First-principles data

near-interface Ge vacancy in SiO₂/Si₀.₅Ge₀.₅(001) (Si₀.₅Ge₀.₅ pseudomorphic to Si), 2.0 Å into the Si0.5Ge0.5 from interface 2, at a site bonded to 1 Ge + 3 Si by r2SCAN (remark: one site in one model; one charge is only metastable; a nearby site is lower; a lower state of another sort isn't counted; the defect moves or rebonds away from this site; includes a wider rearrangement of the stack; not converged with the cell's size; the same calculation in HSE06 missed its lab check) → thermodynamic charge transition level ε(-1/-2) referenced to the Si₀.₅Ge₀.₅ valence band maximum 0.59 eV